DFT results

According to r2SCAN+rVV10, AmFrSe$_4$ in P4/nbm has an electrons per atom (filled shells, Am 6d) of 2.0, an electrons per atom (filled shells, Am 5f) of 6.5, a band centre from the Fermi level (filled shells, Am 5f) of -0.61 eV, an electrons per atom (filled shells, Se 4p) of 4.4 and a band centre from the Fermi level (filled shells, Se 4p) of -2.70 eV. At the r2SCAN+U level, VAs$_2$O$_7$ in P2$_1$ shows an electrons per atom (filled shells, V 3d) of 2.9, a band centre from the valence band top (filled shells, V 3d) of -3.37 eV, an electrons per atom (filled shells, As 4s) of 0.5, a band centre from the valence band top (filled shells, As 4s) of -9.72 eV, an electrons per atom (filled shells, As 4p) of 1.2 and a band centre from the valence band top (filled shells, As 4p) of -5.79 eV. At the DFT (r2SCAN) level, AuMgY in P-62m shows an electrons per atom (filled shells, Y 4d) of 2.3, a band centre from the Fermi level (filled shells, Y 4d) of -2.02 eV, an electrons per atom (filled shells, Au 5d) of 9.6 and a band centre from the Fermi level (filled shells, Au 5d) of -5.13 eV. At the DFT (r2SCAN) level, Al$_2$Cu$_2$Sr$_3$ in Pbcm shows an electrons per atom (filled shells, Cu 3d) of 9.8, a band centre from the Fermi level (filled shells, Cu 3d) of -3.09 eV, an electrons per atom (filled shells, Al 3p) of 3.2 and a band centre from the Fermi level (filled shells, Al 3p) of -1.52 eV. According to DFT (r2SCAN), SrPdCuAl5 in Imm2 has an electrons per atom (filled shells, Pd 4d) of 9.4, a band centre from the Fermi level (filled shells, Pd 4d) of -4.38 eV, an electrons per atom (filled shells, Cu 3d) of 9.7, a band centre from the Fermi level (filled shells, Cu 3d) of -4.04 eV, an electrons per atom (filled shells, Al 3p) of 2.3 and a band centre from the Fermi level (filled shells, Al 3p) of -3.39 eV. At the DFT (r2SCAN) level, GaZnRh$_3$Ca in P-6m2 shows an electrons per atom (filled shells, Ga 4p) of 2.3 and a band centre from the Fermi level (filled shells, Ga 4p) of -3.26 eV. According to DFT (r2SCAN), KLu(CO3)2 in C2/c has an electrons per atom (filled shells, C 2p) of 1.4, a band centre from the valence band top (filled shells, C 2p) of -6.02 eV, an electrons per atom (filled shells, O 2p) of 4.8 and a band centre from the valence band top (filled shells, O 2p) of -3.18 eV. According to r2SCAN+rVV10, Pt$_3$PdSe$_8$ in R-3m has an electrons per atom (filled shells, Pd 4d) of 8.7, a band centre from the Fermi level (filled shells, Pd 4d) of -4.09 eV, an electrons per atom (filled shells, Pt 5d) of 8.4, a band centre from the Fermi level (filled shells, Pt 5d) of -4.20 eV, an electrons per atom (filled shells, Se 4p) of 4.3 and a band centre from the Fermi level (filled shells, Se 4p) of -3.44 eV. According to DFT (r2SCAN), Ag$_5$TeS$_6$ in C2/m has an electrons per atom (filled shells, Ag 4d) of 9.7, a band centre from the Fermi level (filled shells, Ag 4d) of -3.87 eV, an electrons per atom (filled shells, Te 5s) of 1.9, a band centre from the Fermi level (filled shells, Te 5s) of -11.89 eV, an electrons per atom (filled shells, Te 5p) of 3.0 and an electrons per atom (filled shells, S 3p) of 4.7. According to DFT (r2SCAN), Pd$_7$La$_3$Ge$_2$ in I4/mmm has an electrons per atom (filled shells, La 5d) of 2.1, a band centre from the Fermi level (filled shells, La 5d) of -2.73 eV, an electrons per atom (filled shells, La 4f) of 0.2, a band centre from the Fermi level (filled shells, La 4f) of -2.48 eV, an electrons per atom (filled shells, Pd 4d) of 9.3 and a band centre from the Fermi level (filled shells, Pd 4d) of -3.18 eV. At the DFT (r2SCAN) level, ZnAuFe in P4/nmm shows an electrons per atom (filled shells, Fe 3d) of 6.8, a band centre from the Fermi level (filled shells, Fe 3d) of -2.65 eV, an electrons per atom (filled shells, Au 5d) of 9.8, a band centre from the Fermi level (filled shells, Au 5d) of -4.74 eV, an electrons per atom (filled shells, Zn 3d) of 10 and a band centre from the Fermi level (filled shells, Zn 3d) of -7.64 eV. At the DFT (r2SCAN) level, LiZnPO4·H2O in Pna21 shows an electrons per atom (filled shells, Zn 3d) of 9.9, a band centre from the valence band top (filled shells, Zn 3d) of -3.84 eV, an electrons per atom (filled shells, H 1s) of 0.3, a band centre from the valence band top (filled shells, H 1s) of -6.47 eV, an electrons per atom (filled shells, P 3p) of 1.0 and a band centre from the valence band top (filled shells, P 3p) of -4.97 eV. According to DFT (r2SCAN), Cu$_2$Hf$_3$Sc in P4mm has an electrons per atom (filled shells, Sc 3d) of 1.9, a band centre from the Fermi level (filled shells, Sc 3d) of -1.10 eV, an electrons per atom (filled shells, Hf 5d) of 3.2, a band centre from the Fermi level (filled shells, Hf 5d) of -1.64 eV, an electrons per atom (filled shells, Cu 3d) of 9.7 and a band centre from the Fermi level (filled shells, Cu 3d) of -3.34 eV. According to DFT (r2SCAN), Mn$_3$Ge in I4mm has an electrons per atom (filled shells, Mn 3d) of 5.7, a band centre from the Fermi level (filled shells, Mn 3d) of -2.70 eV, an electrons per atom (filled shells, Ge 4s) of 1.5, a band centre from the Fermi level (filled shells, Ge 4s) of -9.65 eV, an electrons per atom (filled shells, Ge 4p) of 3.5 and a band centre from the Fermi level (filled shells, Ge 4p) of -4.00 eV. According to r2SCAN+rVV10, SnInF$_3$ in Cmcm has an electrons per atom (filled shells, Sn 5p) of 1.1, a band centre from the valence band top (filled shells, Sn 5p) of -3.85 eV, an electrons per atom (filled shells, F 2p) of 5.6 and a band centre from the valence band top (filled shells, F 2p) of -4.74 eV. At the DFT (r2SCAN) level, IrCoY$_2$Si$_4$ in Amm2 shows an electrons per atom (filled shells, Y 4d) of 2.2, a band centre from the Fermi level (filled shells, Y 4d) of -2.86 eV, an electrons per atom (filled shells, Co 3d) of 8.1, a band centre from the Fermi level (filled shells, Co 3d) of -1.80 eV, an electrons per atom (filled shells, Ir 5d) of 8.2 and a band centre from the Fermi level (filled shells, Ir 5d) of -3.51 eV. According to DFT (r2SCAN), InNiLa$_3$ in C2/m has an electrons per atom (filled shells, In 5s) of 1.2, a band centre from the Fermi level (filled shells, In 5s) of -5.41 eV, an electrons per atom (filled shells, In 5p) of 2.1 and a band centre from the Fermi level (filled shells, In 5p) of -1.43 eV. According to r2SCAN+rVV10, SnBiSe$_2$I in P2$_1$/m has an electrons per atom (filled shells, Bi 6s) of 2.0, a band centre from the valence band top (filled shells, Bi 6s) of -10.23 eV, an electrons per atom (filled shells, Bi 6p) of 2.3, an electrons per atom (filled shells, Sn 5s) of 1.9, a band centre from the valence band top (filled shells, Sn 5s) of -5.48 eV and an electrons per atom (filled shells, Sn 5p) of 1.7. At the r2SCAN+U level, CoP2O7 in P-1 shows an electrons per atom (filled shells, Co 3d) of 6.9, a band centre from the valence band top (filled shells, Co 3d) of -3.73 eV, an electrons per atom (filled shells, P 3p) of 1.1, a band centre from the valence band top (filled shells, P 3p) of -5.41 eV, an electrons per atom (filled shells, O 2p) of 4.9 and a band centre from the valence band top (filled shells, O 2p) of -3.09 eV. According to r2SCAN+rVV10, Cs5PtBi2 in R-3m has an electrons per atom (filled shells, Bi 6p) of 4.4 and a band centre from the Fermi level (filled shells, Bi 6p) of -1.25 eV. According to DFT (r2SCAN), SnGa$_3$Cu$_4$Y$_2$ in P-4m2 has an electrons per atom (filled shells, Ga 4p) of 2.6, a band centre from the Fermi level (filled shells, Ga 4p) of -2.79 eV, an electrons per atom (filled shells, Sn 5s) of 1.3, a band centre from the Fermi level (filled shells, Sn 5s) of -8.05 eV, an electrons per atom (filled shells, Sn 5p) of 3.0 and a band centre from the Fermi level (filled shells, Sn 5p) of -3.64 eV. According to DFT (r2SCAN), Ni$_{19}$Ge$_{12}$ in C2 has an electrons per atom (filled shells, Ni 3d) of 8.9, a band centre from the Fermi level (filled shells, Ni 3d) of -2.27 eV, an electrons per atom (filled shells, Ge 4s) of 1.5, a band centre from the Fermi level (filled shells, Ge 4s) of -9.62 eV, an electrons per atom (filled shells, Ge 4p) of 3.0 and a band centre from the Fermi level (filled shells, Ge 4p) of -4.42 eV. According to DFT (r2SCAN), Sn$_3$Ho$_2$Pb$_3$S$_{12}$ in Pmc2$_1$ has an electrons per atom (filled shells, Pb 6s) of 2.0, a band centre from the valence band top (filled shells, Pb 6s) of -6.77 eV, an electrons per atom (filled shells, Pb 6p) of 1.4, an electrons per atom (filled shells, Ho 5d) of 1.8, an electrons per atom (filled shells, Sn 5s) of 1.2 and a band centre from the valence band top (filled shells, Sn 5s) of -7.96 eV. At the r2SCAN+rVV10 level, Ge$_2$As$_2$Se$_5$ in P-3m1 shows an electrons per atom (filled shells, Ge 4s) of 1.9, a band centre from the valence band top (filled shells, Ge 4s) of -7.05 eV, an electrons per atom (filled shells, Ge 4p) of 2.0, an electrons per atom (filled shells, As 4s) of 1.9, a band centre from the valence band top (filled shells, As 4s) of -10.67 eV and an electrons per atom (filled shells, As 4p) of 2.7.